Computed values

PtCu₂(010) slab [P2₁/m, monoclinic], 6.7 Å thick layer | MACE-MPA-0 (machine-learned potential) | surface energy γ: 1.7 J m⁻²